| Crystal | Symmetry | System | Functional | Result | experimental value |
|---|---|---|---|---|---|
| B3 Cs1 S5 | #1 | - | r²SCAN | volumetric mass density 2.522 g/cm^3; mean NN distance 2.009 Å; a 5.500 Å; lattice constant b 6.088 Å; lattice parameter c 7.016 Å; average of the 16 shortest interatomic distances from the Cs site 3.909 Å | - |
| Ge1 Mo2 | #162 | - | GGA-PBEsol | volumetric mass density 8.094 g/cm^3; mean NN distance 2.417 Å; a 5.587 Å; lattice parameter c 6.024 Å; average of the 6 shortest interatomic distances from the Ge site 2.564 Å | - |
| Nb5W | C2/m | - | r²SCAN | volumetric mass density 10.20 g/cm^3; mean NN distance 2.808 Å; a 10.40 Å; lattice constant b 3.264 Å; lattice parameter c 6.560 Å; angle β between the conventional lattice vectors a and c 108.6 deg | - |
| YLuNi2Sb2 | P-4m2 | 2 + 2 superlattice | r²SCAN | volumetric mass density 8.387 g/cm^3; mean NN distance 2.710 Å; a 4.440 Å; lattice parameter c 12.55 Å; average distance d_avg from Y to the 4 nearest atoms 2.732 Å; average distance d_avg from Lu to the 4 nearest atoms 2.704 Å | - |
| Mg2AsN3 | Cmc21 | - | r²SCAN | volumetric mass density 3.828 g/cm^3; mean NN distance 1.877 Å; a 9.928 Å; lattice constant b 5.742 Å; lattice parameter c 5.039 Å; average distance d_avg from As to the 4 nearest atoms 1.808 Å | - |
| CuMgAs | P63mc | - | r²SCAN | volumetric mass density 4.621 g/cm^3; mean NN distance 2.469 Å; a 4.165 Å; lattice parameter c 7.787 Å; average of the 7 shortest interatomic distances from the Mg site 2.714 Å | - |
| Mo1 S1 Te1 | #12 | - | r2SCAN+rVV10 | volumetric mass density 6.494 g/cm^3; mean NN distance 2.526 Å; a 13.89 Å; lattice constant b 3.305 Å; lattice parameter c 5.705 Å; angle β between the conventional lattice vectors a and c 93.49 deg | - |
| Hf3 S2 Se4 Te2 Zr1 | #8 | - | r2SCAN+D3(BJ) | volumetric mass density 6.585 g/cm^3; mean NN distance 2.638 Å; a 12.86 Å; lattice constant b 7.571 Å; lattice parameter c 9.101 Å; angle β between the conventional lattice vectors a and c 134.1 deg | - |
| ordered InP0.25As0.75 | #25 | - | r²SCAN | volumetric mass density 5.343 g/cm^3; mean NN distance 2.604 Å; a 4.284 Å; lattice constant b 8.569 Å; lattice parameter c 6.054 Å; average of the 4 shortest interatomic distances from the In site 2.623 Å | - |
| Cu1 Mo2 | #139 | - | r²SCAN | volumetric mass density 9.734 g/cm^3; mean NN distance 2.663 Å; a 3.240 Å; lattice parameter c 8.303 Å; average of the 14 shortest interatomic distances from the Cu site 2.855 Å | - |
| Ga3 S2 Se1 | #2 | - | r2SCAN+D3(BJ) | volumetric mass density 4.306 g/cm^3; mean NN distance 2.352 Å; a 6.312 Å; lattice constant b 6.313 Å; lattice parameter c 8.157 Å; average distance d_avg from S to the 3 nearest atoms 2.334 Å | - |
| Al3 B1 P4 | #160 | - | GGA-PBEsol | volumetric mass density 2.458 g/cm^3; mean NN distance 2.214 Å; a 3.699 Å; lattice parameter c 36.89 Å; average first-shell bond length around the P site 2.274 Å | - |
| ordered Sn0.5Si0.5P | #122 | - | r²SCAN | volumetric mass density 3.992 g/cm^3; mean NN distance 2.402 Å; a 6.551 Å; lattice parameter c 8.092 Å; average of the 4 shortest interatomic distances from the Sn site 2.855 Å | - |
| S1 Sn1 Te1 | #166 | - | r2SCAN+D3(BJ) | volumetric mass density 5.629 g/cm^3; mean NN distance 2.727 Å; a 3.886 Å; lattice parameter c 37.68 Å; average of the 3 shortest interatomic distances from the Sn site 2.643 Å | - |
| CsNO2 | Imm2 | - | HSE | volumetric mass density 2.847 g/cm^3; mean NN distance 1.724 Å; a 4.727 Å; lattice constant b 6.215 Å; lattice parameter c 7.105 Å; average of the 7 shortest interatomic distances from the Cs site 3.221 Å | CsNO2 (cubic, Pm-3m): density = 3.5 g/cm³ |
| ZnIn4Sb4S | R3m | - | r²SCAN | volumetric mass density 5.348 g/cm^3; mean NN distance 2.699 Å; a 4.536 Å; lattice parameter c 54.56 Å; average of the 4 shortest interatomic distances from the Zn site 2.668 Å | - |
| cubic YOH | #216 | - | r²SCAN | volumetric mass density 4.788 g/cm^3; mean NN distance 2.285 Å; a 5.277 Å; average distance d_avg from Y to the 8 nearest atoms 2.285 Å | - |
| In1 Se1 | #140 | - | r²SCAN | volumetric mass density 5.685 g/cm^3; mean NN distance 2.817 Å; a 8.149 Å; lattice parameter c 6.819 Å; average distance d_avg from Se to the 2 nearest atoms 2.620 Å | In1 Se1 (rhombohedral, R3m): density = 5.53 g/cm³ |
| TiW2NbC2 | Pm | - | r²SCAN | volumetric mass density 11.45 g/cm^3; mean NN distance 2.111 Å; a 4.774 Å; lattice constant b 3.063 Å; lattice parameter c 5.280 Å; angle β between the conventional lattice vectors a and c 90.16 deg | - |
| Sc1 Se1 | #186 | - | r²SCAN | volumetric mass density 3.768 g/cm^3; mean NN distance 2.617 Å; a 4.111 Å; lattice parameter c 7.463 Å; shortest interatomic distance involving Sc 2.617 Å | - |
| Al1 Ge1 P1 S1 | #156 | - | HSE06+D3 | volumetric mass density 3.035 g/cm^3; mean NN distance 2.318 Å; a 3.599 Å; lattice parameter c 7.931 Å; average of the 4 shortest interatomic distances from the Ge site 2.367 Å | - |
| Se2 Sn1 | #166 | - | r2SCAN+D3(BJ) | volumetric mass density 5.728 g/cm^3; mean NN distance 2.711 Å; a 3.825 Å; lattice parameter c 18.99 Å; shortest interatomic distance involving Sn 2.711 Å | Se2 Sn1 (trigonal, P-3m1): density = 6.01 g/cm³ |
| Ta2WMoC4 | P3m1 | - | r²SCAN | volumetric mass density 13.00 g/cm^3; mean NN distance 2.215 Å; a 2.993 Å; lattice parameter c 11.36 Å; average of the 6 shortest interatomic distances from the C site 2.237 Å | - |
| Ba10 La1 Sr1 | #139 | - | GGA-PBEsol | volumetric mass density 4.056 g/cm^3; mean NN distance 4.101 Å; a 6.710 Å; lattice parameter c 29.09 Å; average of the 8 shortest interatomic distances from the Sr site 4.016 Å | - |
| Au3 P1 Y1 | #99 | - | r²SCAN | volumetric mass density 12.07 g/cm^3; mean NN distance 2.603 Å; a 4.028 Å; lattice parameter c 6.027 Å; average first-shell bond length around the Au site 2.591 Å | - |
| Ag1 Ni1 | #221 | - | r²SCAN | volumetric mass density 10.05 g/cm^3; mean NN distance 2.614 Å; a 3.019 Å; average of the 8 shortest interatomic distances from the Ag site 2.614 Å | - |
| F6 Fr1 Pt1 | #166 | (0001) plane strained biaxially by +1% | r²SCAN | volumetric mass density 5.747 g/cm^3; mean NN distance 2.073 Å; shortest center-to-vertex distance in the F coordination polyhedron 1.900 Å; distance from fluorine to the furthest atom in its first coordination sphere 1.900 Å | - |
| GeTe2 | I4/mmm | - | rVV10 | volumetric mass density 5.761 g/cm^3; mean NN distance 2.862 Å; a 4.326 Å; lattice parameter c 20.20 Å; average of the 5 shortest interatomic distances from the Ge site 3.007 Å | - |
| KPbSb | P4/nmm | - | GGA-PBEsol | volumetric mass density 5.386 g/cm^3; mean NN distance 3.304 Å; a 5.314 Å; lattice parameter c 8.037 Å; average of the 4 shortest interatomic distances from the Pb site 3.182 Å | - |
| In1 Ir2 Mg1 | #225 | - | r²SCAN | volumetric mass density 13.77 g/cm^3; mean NN distance 2.737 Å; a 6.320 Å; average of the 8 shortest interatomic distances from the Mg site 2.737 Å | - |
| Ca1 S3 | #41 | - | r²SCAN | volumetric mass density 2.526 g/cm^3; mean NN distance 2.275 Å; a 6.722 Å; lattice constant b 7.790 Å; lattice parameter c 6.843 Å; average of the 9 shortest interatomic distances from the Ca site 3.044 Å | - |
| Fr1 Li1 Mg1 Se1 Te1 | #20 | - | r²SCAN | volumetric mass density 4.768 g/cm^3; mean NN distance 2.909 Å; a 6.437 Å; lattice constant b 15.56 Å; lattice parameter c 6.410 Å; average of the 8 shortest interatomic distances from the Mg site 2.961 Å | - |